Simulation summary

r2SCAN meta-GGA gives Ba2N4ReTl (space group P21/m) an average QTAIM charge of Tl of 0.51 e, an average QTAIM charge of Ba of 1.49 e, an average QTAIM charge of Re of 2.18 e and an average QTAIM charge of N of -1.42 e.
r2SCAN meta-GGA gives Y2Mg3Cu4 (space group C2/m) an average QTAIM charge of Y of 1.46 e, an average QTAIM charge of Mg of 1.38 e and an average QTAIM charge of Cu of -1.77 e.
r2SCAN meta-GGA gives FeRh3Ti8 (space group P4/mmm) an average QTAIM charge of Ti of 0.83 e, an average QTAIM charge of Fe of -1.47 e and an average QTAIM charge of Rh of -1.61 e.
r2SCAN meta-GGA gives CN2O3Sc6 (space group C2/m) an average QTAIM charge of Sc of 1.78 e, an average QTAIM charge of C of -2.21 e, an average QTAIM charge of O of -1.52 e and an average QTAIM charge of N of -1.95 e.
r2SCAN+rVV10 gives C7H13Cl2N3O2 (space group P21) an average QTAIM charge of C of 0.63 e, an average QTAIM charge of H of 0.26 e, an average QTAIM charge of O of -1.20 e, an average QTAIM charge of N of -1.28 e and an average QTAIM charge of Cl of -0.77 e.
r2SCAN+rVV10 gives Rb2LaPuSe4 (space group P2/m) an average QTAIM charge of Rb of 0.79 e, an average QTAIM charge of La of 1.85 e, an average QTAIM charge of Pu of 1.76 e and an average QTAIM charge of Se of -1.30 e.
r2SCAN meta-GGA gives AlMn6Ta5 (space group Immm) an average QTAIM charge of Ta of 0.73 e, an average QTAIM charge of Mn of -0.81 e and an average QTAIM charge of Al of 1.18 e.
r2SCAN+U predicts that F6MoW (space group R-3) has an average QTAIM charge of W of 2.27 e, an average QTAIM charge of Mo of 2.22 e and an average QTAIM charge of F of -0.75 e.
r2SCAN+rVV10 predicts that AcCe2K3S6 (space group C2/m) has an average QTAIM charge of K of 0.81 e, an average QTAIM charge of Ce of 1.89 e, an average QTAIM charge of Ac of 2.05 e and an average QTAIM charge of S of -1.38 e.
r2SCAN+rVV10 gives As2Cs2KY (space group Ibam) an average QTAIM charge of Cs of 0.70 e, an average QTAIM charge of K of 0.72 e, an average QTAIM charge of Y of 1.71 e and an average QTAIM charge of As of -1.91 e.
r2SCAN meta-GGA predicts that Al2IrRh (space group P4/mmm) has an average QTAIM charge of Rh of -1.84 e, an average QTAIM charge of Ir of -2.59 e and an average QTAIM charge of Al of 2.21 e.
r2SCAN meta-GGA gives BaPt4Si4 (space group I4/m) an average QTAIM charge of Ba of 1.38 e, an average QTAIM charge of Pt of -1.53 e and an average QTAIM charge of Si of 1.18 e.
r2SCAN meta-GGA predicts that Na3YSc2Se6 (space group C2/m) has an average QTAIM charge of Na of 0.86 e, an average QTAIM charge of Y of 1.97 e, an average QTAIM charge of Sc of 1.83 e and an average QTAIM charge of Se of -1.37 e.
r2SCAN+U predicts that CuO8SrW2 (space group P-1) has an average QTAIM charge of Sr of 1.71 e, an average QTAIM charge of Cu of 1.28 e, an average QTAIM charge of W of 3.14 e and an average QTAIM charge of O of -1.16 e.
r2SCAN meta-GGA predicts that Ir6NiW5 (space group Immm) has an average QTAIM charge of W of 0.97 e, an average QTAIM charge of Ni of 0.11 e and an average QTAIM charge of Ir of -0.82 e.
r2SCAN meta-GGA gives Au2In9Y3 (space group Immm) an average QTAIM charge of Y of 1.57 e, an average QTAIM charge of Au of -1.16 e and an average QTAIM charge of In of -0.27 e.
r2SCAN meta-GGA predicts that ZnInGa3 (space group I4mm) has an average QTAIM charge of Zn of -0.12 e, an average QTAIM charge of In of 0.37 e and an average QTAIM charge of Ga of -0.08 e.
r2SCAN meta-GGA predicts that AuS2Sc4Se (space group P2/m) has an average QTAIM charge of Au of -1.82 e, an average QTAIM charge of Sc of 1.63 e, an average QTAIM charge of Se of -1.48 e and an average QTAIM charge of S of -1.61 e.
r2SCAN meta-GGA predicts that AgCo2Y5 (space group I4/mcm) has an average QTAIM charge of Y of 1.27 e, an average QTAIM charge of Co of -2.18 e and an average QTAIM charge of Ag of -1.98 e.
r2SCAN meta-GGA gives TiTa (space group P21/m) an average QTAIM charge of Ti of 0.65 e and an average QTAIM charge of Ta of -0.65 e.
r2SCAN+U predicts that Cl6In3Np (space group P21/c) has an average QTAIM charge of In of 0.81 e, an average QTAIM charge of Np of 2.10 e and an average QTAIM charge of Cl of -0.76 e.
r2SCAN meta-GGA predicts that Ga3Sc2Zn (space group Fmmm) has an average QTAIM charge of Sc of 1.44 e, an average QTAIM charge of Zn of -0.54 e and an average QTAIM charge of Ga of -0.78 e.
r2SCAN meta-GGA gives PbPd5Sb (space group P4/mmm) an average QTAIM charge of Pd of -0.24 e, an average QTAIM charge of Pb of 0.59 e and an average QTAIM charge of Sb of 0.61 e.
r2SCAN meta-GGA predicts that Ag4Ba (space group Fmmm) has an average QTAIM charge of Ba of 1.33 e and an average QTAIM charge of Ag of -0.33 e.
r2SCAN meta-GGA predicts that Li3CmBi2 (space group P-3m1) has an average QTAIM charge of Li of 0.86 e, a ⟨q_Bader⟩(Cm) of 1.45 e and an average QTAIM charge of Bi of -2.02 e.
r2SCAN+U predicts that O8P2RaU (space group C2/c) has an average QTAIM charge of Ra of 1.76 e, an average QTAIM charge of U of 2.77 e, an average QTAIM charge of P of 3.87 e and an average QTAIM charge of O of -1.53 e.
r2SCAN meta-GGA predicts that NiRhAuSn (space group F-43m) has an average QTAIM charge of Ni of 0.08 e, an average QTAIM charge of Rh of -0.37 e, an average QTAIM charge of Au of -0.44 e and an average QTAIM charge of Sn of 0.72 e.
r2SCAN+rVV10 gives I6SSn4 (space group C2/m) an average QTAIM charge of Sn of 1.01 e, an average QTAIM charge of S of -1.01 e and an average QTAIM charge of I of -0.50 e.
r2SCAN+rVV10 gives C9H13ClN2O5 (space group P-1) an average QTAIM charge of C of 0.33 e, an average QTAIM charge of H of 0.14 e, an average QTAIM charge of O of -1.09 e, an average QTAIM charge of N of -1.32 e and an average QTAIM charge of Cl of 3.31 e.
r2SCAN meta-GGA predicts that FeRu4V5 (space group P4/mmm) has an average QTAIM charge of V of 1.04 e, an average QTAIM charge of Fe of -0.64 e and an average QTAIM charge of Ru of -1.14 e.
r2SCAN meta-GGA gives AlCu4GaScTi (space group P4/mmm) an average QTAIM charge of Sc of 1.49 e, an average QTAIM charge of Ti of 1.35 e, an average QTAIM charge of Cu of -0.90 e, an average QTAIM charge of Ga of -0.13 e and an average QTAIM charge of Al of 0.91 e.
r2SCAN+rVV10 gives Ra2Se2Te (space group I4/mmm) an average QTAIM charge of Ra of 1.47 e, an average QTAIM charge of Te of -0.57 e and an average QTAIM charge of Se of -1.19 e.